monoclinic MgNiF5 [C2/c, no. 15] was studied in r²SCAN (remark: not the ground state), where its lattice constant a equals 8.327 Å, its unit cell dimension b equals 5.879 Å and its c equals 7.391 Å.
Within r²SCAN, calcium replacing niobium (Ca_Nb) (5-fold site) in γ-Nb4N3 (1 out of 20) is found to have a lattice constant a of 4.418 Å, a c of 8.631 Å, a mean distance between the dopant and its 5 nearest neighbours of 2.291 Å and an atomic volume change ΔΩ/Ω0 of 1.198 %.